Calculated properties

crystal  symmetry  theory  energy of mixing from BaTiO3 and CaTiO3 in the Pm-3m structure [meV/atom]
BaCaTi2O6  P4/mmm  r²SCAN  11.80